Computed values

| crystal | case | theory | remark | longitudinal surface stress along the 7.13 Å edge of the surface cell (negative if compressive) [N/m] | surface stress in the in-plane direction orthogonal to the 7.13 Å edge of the surface cell (positive values tensile) [N/m] | absolute shear surface stress along the 7.13 Å lattice vector [N/m] |
|---|---|---|---|---|---|---|
| freestanding HfO$_2$ membrane with (101) faces and 5 cation layers, derived from the tetragonal P42/nmc polymorph | indexed with a = 3.6 Å, b = 3.6 Å, c = 5.2 Å, no adsorbates | r²SCAN+rVV10 | not checked against measurements; it may have no barrier to the lower form; only metastable | 6.13 | 5.30 | 0.01 |